Computed values

## bare TiN(100), reaction SiMe2(C2H4CF3)(NMe2) → SiMe2(C2H4CF3)* + NMe2* (SiMe2(C2H4CF3)(NMe2) = (dimethylamino)dimethyl(3,3,3-trifluoropropyl)silane), 1.16 nm² cell, gas at 10 Pa
transition-state theory on optB88-vdW//r²SCAN+rVV10 results
remark: r2SCAN+rVV10 missed its lab check on sticking probabilities; with estimated vibrations
log10 of the forward rate constant from the adsorbed state (s⁻¹) at 250 °C: 0.8

## Si0.5Ge0.5(100) with OH on each dimer's Si and H on its Ge, on alternate sides of the row, reaction Ru(EtCp)2 → Ru(EtCp)* + EtCp* (with further changes of bonds, opening one of the surface's Si-Ge bonds; Ru(EtCp)2 = bis(ethylcyclopentadienyl)ruthenium), at a gas pressure of 10 Pa, in a 1.22 nm² simulation cell
transition-state theory on rev-vdW-DF2//r²SCAN+rVV10 results
remark: this method missed its lab check on sticking probabilities; a higher saddle may lie on the way; crowded by its periodic images; one random arrangement of the alloy; other bonds change too; the product can fall back, so it assumes a further step that takes 1 s; with estimated vibrations
lg(r_net / s⁻¹) per site, competing pathways excluded, T = 150 °C: -30.2
lg(r_net / s⁻¹) per site, competing pathways excluded, T = 250 °C: -24.6
lg(r_net / s⁻¹) per site, competing pathways excluded, T = 350 °C: -21.0
lg(r_net / s⁻¹) per site, competing pathways excluded, T = 450 °C: -19.8

## disordered RuO2 layer on Ru(0001), with 3.8 OH per nm² (a model of ruthenium's native oxide), tetrakis(dimethylamido)zirconium adsorbed, 1.57 nm² cell
rev-vdW-DF2//r²SCAN+rVV10 results
remark: not checked against measurements; includes a change of the surface's moments; includes a rearrangement of the surface; its electronic state is in doubt; one patch of a glass that a learned potential made
E_ads of the molecule (negative = bound): -3.10 eV

## amorphous MoO3 with 4.1 OH per nm² (a model of molybdenum's native oxide), carrying the product of O-H* + Ru(tmm)(CO)3 → O-Ru(CO)3(tmm·H)*, H2 adsorbed, 1.46 nm² cell
optB88-vdW//r²SCAN+rVV10 results
remark: not checked against measurements; one patch of a glass that a learned potential made
E_ads of the molecule (negative = bound): -0.21 eV

## amorphous HfO2 film surface with an areal OH density of 6.7/nm², HfCl4 adsorbed on a full inhibitor layer of pivalic acid (bound by tBuCOOH + OH* → C5H9O2* + H2O; 3.3 per nm²), less one molecule per cell,, at a gas pressure of 10 Pa, in a 1.19 nm² simulation cell
transition-state theory on rev-vdW-DF2//r²SCAN+rVV10 results
remark: not checked against measurements; one patch of a glass that a learned potential made; with estimated vibrations
log10 of the fractional coverage of physisorbed or chemisorbed intact molecules in equilibrium with the gas at 250 °C, not counting reactions: 0.0

## SiOCH, modeled as methylated amorphous SiO2 with 2.8 Si-CH3 and 1.4 OH per nm², reaction O-H* + SiH(NMe2)3 → O-SiH(NMe2)2* + HNMe2 (SiH(NMe2)3 = tris(dimethylamino)silane), A = 1.45 nm² per cell
rev-vdW-DF2//r²SCAN+rVV10 results
remark: not checked against measurements; one patch of a glass that a learned potential made; the slab may have a lower form
reaction energy with the products still adsorbed, referenced to the separated reactants: -1.27 eV
by-product desorption energy: 0.33 eV

## hydroxylated wurtzite ZnO(0001) (5.6 bridging OH/nm²), reaction C4H9S* → C4H8 + SH* at a full inhibitor layer of butanethiol (bound by BuSH + OH* → C4H9S* + H2O; 5.5 per nm²), A = 1.44 nm² per cell
rev-vdW-DF2//r²SCAN+rVV10 results
remark: r2SCAN+rVV10 missed its lab check on layers' densities and losses; the polar slab has an unscreened field
E_a: 2.72 eV
reaction energy to the adsorbed products: 0.91 eV
ΔE_r (gaseous product desorbed): 1.30 eV
by-product desorption energy: 0.39 eV

## bare tungsten(110), tetrakis(dimethylamido)hafnium adsorbed on a full inhibitor layer of (tert-butyl)(dimethylamino)dimethylsilane (bound by SiMe2(tBu)(NMe2) → SiC8H20N* + ½ H2; 2.0 per nm²), A = 1.48 nm² per cell
rev-vdW-DF2//r²SCAN+rVV10 results
remark: not checked against measurements
E_ads of the molecule (negative = bound): -0.63 eV

## hydroxylated monoclinic ZrO2(-111), with 4.5 bridging OH per nm², carrying the product of O-H* + Ru(PhEt)(Et-chd) → O-Ru(PhEt)(Et-chd·H)*, H2 adsorbed, A = 1.33 nm² per cell
transition-state theory on rev-vdW-DF2//r²SCAN+rVV10 results
remark: not checked against measurements
E_a(molecular desorption, 250 °C) in the Arrhenius rate law: 0.10 eV
log10 of the molecular desorption rate constant in s⁻¹ at 150 °C: 12.7
log10 of the molecular desorption rate constant in s⁻¹ at 250 °C: 12.9
log10 of the molecular desorption rate constant in s⁻¹ at 350 °C: 13.1
log10 of the molecular desorption rate constant in s⁻¹ at 450 °C: 13.2

## bare Ir(111), tetrakis(dimethylamido)hafnium adsorbed on a full inhibitor layer of (dimethylamino)trimethylsilane (bound by SiMe3(NMe2) → SiC5H14N* + ½ H2; 1.9 per nm²), less one molecule per cell,, 1.59 nm² cell
transition-state theory on optB88-vdW//r²SCAN+rVV10 results
remark: not checked against measurements; with estimated vibrations
E_a(molecular desorption, 250 °C) in the Arrhenius rate law: 2.60 eV
log10 of the molecular desorption rate constant in s⁻¹ at 150 °C: -6.5
log10 of the molecular desorption rate constant in s⁻¹ at 250 °C: -0.6
log10 of the molecular desorption rate constant in s⁻¹ at 350 °C: 3.4

## bare ruthenium(0001), reaction HfCl4 → HfCl3* + Cl* at a full inhibitor layer of butylsilane (bound by SiH3(nBu) → SiC4H10* + H2; 6.3 per nm²), A = 1.57 nm² per cell
rev-vdW-DF2//r²SCAN+rVV10 results
remark: not checked against measurements; from a constrained structure, not a true saddle; the inhibitors move aside, over an unknown barrier; the reference layer relaxed to a lower form
apparent activation energy relative to the separated reactants: 4.57 eV
ΔE‡ (from the adsorbed state): 4.88 eV
ΔE_TS = E_TS(with inhibitor) − E_TS(without inhibitor), best site on each surface: 6.90 eV

## a-Si3N4 slab terminated by NH2 (4.3 nm⁻²) and NH (4.3 nm⁻²), bis(ethylcyclopentadienyl)ruthenium adsorbed on a full inhibitor layer of octylphosphonic acid (bound by OctPO3H2 + NH2* → PC8H18O3* + NH3; 4.3 per nm²), less one molecule per cell,, A = 1.16 nm² per cell
transition-state theory on HSE06-D3(BJ)//r²SCAN+rVV10 results
remark: not checked against measurements; one patch of a glass that a learned potential made; the reference layer relaxed to a lower form; the slab has a lower form; with estimated vibrations
log10 of the molecular desorption rate constant in s⁻¹ at 150 °C: 12.2

## amorphous Al2O3 film surface with an areal OH density of 7.2/nm², reaction O-[C3H9Si]* + InCp → O-In* + [C3H9Si]C5H5 (InCp = (cyclopentadienyl)indium) at a full inhibitor layer of (dimethylamino)trimethylsilane (bound by SiMe3(NMe2) + H* → SiC3H9* + C2H7N; 2.7 per nm²), less one molecule per cell,, A = 1.11 nm² per cell
r²SCAN+rVV10 results
remark: one patch of a glass that a learned potential made; the slab has a lower form
q_B(reacting O, TS) from Bader charge analysis: -1.53 e
q_B(reacting Si, TS) from Bader charge analysis: 2.91 e
q_B(reacting In, TS) from Bader charge analysis: 0.71 e
q_B(reacting C, TS) from Bader charge analysis: -0.54 e

## bare copper(110), MoO2Cl2 adsorbed on a full inhibitor layer of (dimethylamino)trimethylsilane (bound by SiMe3(NMe2) → SiC5H14N* + ½ H2; 1.9 per nm²), at a gas pressure of 10 Pa, in a 1.08 nm² simulation cell
transition-state theory on optB88-vdW//r²SCAN+rVV10 results
remark: not checked against measurements; with estimated vibrations
log10 of the fractional coverage of physisorbed or chemisorbed intact molecules in equilibrium with the gas at 400 °C, not counting reactions: -2.6

## pristine cubic TaN(100), distorted, reaction RuCpEt(CO)2 → C9H9O2Ru* + H* (by C-H scission, on the surface's metal atoms; RuCpEt(CO)2 = dicarbonyl(cyclopentadienyl)(ethyl)ruthenium), at a gas pressure of 10 Pa, in a 1.54 nm² simulation cell
transition-state theory on rev-vdW-DF2//r²SCAN+rVV10 results
remark: this method missed its lab check on sticking probabilities; a structure isn't fully relaxed; assumes that the H is carried off; its electronic state is in doubt; the ideal slab's distortion is peculiar to this cell; with estimated vibrations
lg(r_net / s⁻¹) per site, competing pathways excluded, T = 150 °C: -2.2
lg(r_net / s⁻¹) per site, competing pathways excluded, T = 250 °C: 0.7
lg(r_net / s⁻¹) per site, competing pathways excluded, T = 350 °C: 2.7
lg(r_net / s⁻¹) per site, competing pathways excluded, T = 450 °C: 3.8

## native cobalt oxide, modelled as wurtzite CoO(0001) with 5.7 bridging OH/nm², bis(ethylcyclopentadienyl)ruthenium adsorbed on a full inhibitor layer of (dimethylamino)trimethylsilane (bound by SiMe3(NMe2) + H* → SiC3H9* + C2H7N; 2.8 per nm²), A = 1.40 nm² per cell
r²SCAN+rVV10 results
remark: not checked against measurements
E_ads of the molecule (negative = bound): -0.59 eV

## bare platinum(111), tetrakis(dimethylamido)hafnium adsorbed on a full inhibitor layer of acetic acid (bound by AcOH → C2H3O2* + ½ H2; 7.2 per nm²), less one molecule per cell,, A = 1.67 nm² per cell
transition-state theory on rev-vdW-DF2//r²SCAN+rVV10 results
remark: not checked against measurements; the inhibitors move aside, over an unknown barrier; with estimated vibrations
E_a(molecular desorption, 250 °C) in the Arrhenius rate law: 1.14 eV
log10 of the molecular desorption rate constant in s⁻¹ at 150 °C: 9.3
log10 of the molecular desorption rate constant in s⁻¹ at 250 °C: 12.0

## Si(100)-(2×1) with two Cl per dimer, one on each dimer atom, reaction MoCl5 → MoCl4(Cl)* + Cl* (in which the surface's Si-Cl bond parts, with what it took from the surface in brackets), A = 1.18 nm² per cell
optB88-vdW//r²SCAN+rVV10 results
remark: r2SCAN+rVV10 missed its lab check on barriers
ΔE‡ (from the adsorbed state): 0.72 eV
apparent activation energy relative to the separated reactants: 0.21 eV

## OH-terminated amorphous Ta2O5 (4.7 OH per nm²) carrying O-Ru(C5H5)(CO)2* formed via O-H* + RuCpEt(CO)2 → O-Ru(C5H5)(CO)2* + C2H6, reaction Ru(C5H5)(CO)2* + H2 → RuH(C5H5)(CO)2* + H* (with that H on an atom that held the fragment, and then RuC7H6O2 leaves to the gas), A = 1.27 nm² per cell
ωB97M-V//r²SCAN+rVV10 results
remark: not checked against measurements; one patch of a glass that a learned potential made; the slab has a lower form
ΔE‡ (from the adsorbed state): 1.27 eV
apparent activation energy relative to the separated reactants: 1.17 eV
reaction energy with the products still adsorbed, referenced to the separated reactants: -0.53 eV
energy of the separated products relative to the separated reactants: 0.53 eV
by-product desorption energy: 1.06 eV

## bare Ge(100) slab with buckled Ge–Ge dimers in p(2×2) periodicity, reaction Si2H6 → SiH2(SiH3)* + H*, at a gas pressure of 10 Pa, in a 1.28 nm² simulation cell
transition-state theory on HSE06-D3(BJ)//r²SCAN+rVV10 results
remark: r2SCAN+rVV10 missed its lab check on sticking probabilities; a lower path may exist
activation energy for reaction out of the adsorbed state from the Arrhenius equation at 250 °C: 0.53 eV
log10 of the forward rate constant from the adsorbed state (s⁻¹) at 250 °C: 6.3
log10 of the back-reaction rate constant in s⁻¹ at 250 °C: -2.0
log10 of the forward turnover frequency in s⁻¹ at 250 °C, neglecting the reverse reaction: 1.4

## bare CoSi2(111), ending in a Si-Co-Si trilayer, MoO2Cl2 adsorbed on a full inhibitor layer of aniline (bound by aniline → C6H6N* + H*; 3.6 per nm²), less one molecule per cell,, 1.10 nm² cell, gas at 10 Pa
transition-state theory on rev-vdW-DF2//r²SCAN+rVV10 results
remark: not checked against measurements; with estimated vibrations
log10 of the fractional coverage of physisorbed or chemisorbed intact molecules in equilibrium with the gas at 400 °C, not counting reactions: 0.0

## amorphous WO3 with 4.1 OH per nm² (a model of tungsten's native oxide), HfCl4 adsorbed on a full inhibitor layer of trimethoxy(propyl)silane (bound by Si(nPr)(OMe)3 + H* → SiC5H13O2* + CH4O; 2.0 per nm²), less one molecule per cell,, 1.46 nm² cell
optB88-vdW//r²SCAN+rVV10 results
remark: not checked against measurements; one patch of a glass that a learned potential made
E_ads of the molecule (negative = bound): -1.59 eV

## bare NiAl(110), reaction MoO2Cl2 → MoO2Cl2* (between the inhibitors) at a full inhibitor layer of butanethiol (bound by BuSH → C4H9S* + ½ H2; 6.5 per nm²), less one molecule per cell,, 0.92 nm² cell, gas at 10 Pa
transition-state theory on optB88-vdW//r²SCAN+rVV10 results
remark: not checked against measurements; from a constrained structure, not a true saddle; the adsorbed precursor is ionized, so this holds only at about one per cell; the reference layer relaxed to a lower form; the top may be a constrained point on the way into the layer; with estimated vibrations
log10 of the forward rate constant from the adsorbed state (s⁻¹) at 400 °C: 5.3